{"compound": "BaRh₂Ga₂", "space_group": "I4/mmm", "system": "spin-orbit: if heavy", "method": "r2SCAN meta-GGA", "ρph(300 K) along the best-conducting direction (r2SCAN, SOC-corrected where applicable) [μΩ cm]": 20.66, "resistivity anisotropy ρ_max/ρ_min (r2SCAN, with any spin-orbit correction)": 1.49, "Ziman resistivity ρe-ph at T = 77 K (r²SCAN plus SOC correction, if any) [μΩ cm]": 4.79, "r2SCAN phonon-limited temperature coefficient of resistivity α at 300 K with any correction for spin-orbit coupling [% per K]": 0.345, "Drude relaxation time at 300 K [fs]": 9.0, "plasma energy ħω_p (r2SCAN) [eV]": 4.84}